Cu2NiF6 (space group C2/m) by r²SCAN+U -> avg. Bader vol. (Cu) 8.8 Å3, avg. Bader vol. (Ni) 8.9 Å3, avg. Bader vol. (F) 12.3 Å3